HSE06 on r2SCAN+rVV10 geometries predicts that perovskite SrHfO3 with 1 Zn for Hf and 2 La for Sr in 8 formula units (lowest arrangement found, stress-free, space group P1) (remark: not checked against measurements) has a computed band gap of 5.13 eV.
HSE06 on r2SCAN+rVV10 geometries predicts that wurtzite ZnO with gallium substituted on 8.33% of cation sites and a compensating cation-vacancy concentration of 4.17% of cation sites (stress-free, Zn$_{42}$Ga$_{4}$O$_{48}$ SQS supercell, one configuration) (remark: this method missed its lab check) has a computed band gap (counting any defect levels) of 2.32 eV.
HSE06 on r2SCAN+rVV10 geometries predicts that Sc-doped antipolar orthorhombic Pbca ZrO$_{2}$ with 12.5% Sc on the cation sites and 3.12% charge-compensating O vacancies on the O sites (Zr$_{28}$Sc$_{4}$O$_{62}$ SQS supercell, one configuration, matched to the polar phase's (001) plane at -2% biaxial strain, own lowest-energy orientation) (remark: not checked against measurements) has a computed band gap (counting any defect levels) of 5.24 eV.
HSE06 on r2SCAN+rVV10 geometries gives HfO$_{2}$:(La,Nb) in the polar Pca2₁ phase, on 6.25% and 6.25% of cation sites respectively ((001) film, ε$_{xx}$ = ε$_{yy}$ = 0%, single SQS cell (Hf$_{28}$La$_{2}$Nb$_{2}$O$_{64}$), lowest unconstrained switching pathway found, 32 f.u. switched) a computed band gap (at the transition state) of 4.63 eV.
HSE06 on r2SCAN+rVV10 geometries gives the polar orthorhombic Pca21 phase of ZrO$_{2}$ with selenium on 3.12% of the anion sites (Zr$_{32}$O$_{62}$Se$_{2}$ cell at zero stress, coherent polarization reversal in which polar layers become spacers and vice versa) a computed band gap (at the transition state) of 3.15 eV.
HSE06 on r2SCAN+rVV10 geometries predicts that polar orthorhombic (Pca21) Hf0.5Zr0.5O2 with Ba on 6.25% of the cation sites and compensating vacancies on 3.12% of the O sites ((001) film at +2% biaxial strain, one quasi-random Hf15Zr15Ba2O62 cell, lowest unconstrained path found for polarization reversal in 32 formula units) has a computed band gap (at the transition state) of 5.55 eV.
HSE06 on r2SCAN+rVV10 geometries gives P-substituted zinc blende AlN (4.17% of anion sites) (fully relaxed Al$_{48}$P$_{2}$N$_{46}$ supercell) (remark: this method missed its lab check) a computed band gap (counting any defect levels) of 3.26 eV.
HSE06 on r2SCAN+rVV10 geometries gives potassium-doped HfO$_{2}$ in the polar Pca2_1 phase, K on 6.25% of cation sites with compensating V_O on 4.69% of O sites (stress-free, Hf$_{30}$K$_{2}$O$_{61}$ SQS supercell, one configuration) (remark: not checked against measurements; the polar phase is strongly distorted) a computed band gap (counting any defect levels) of 5.53 eV.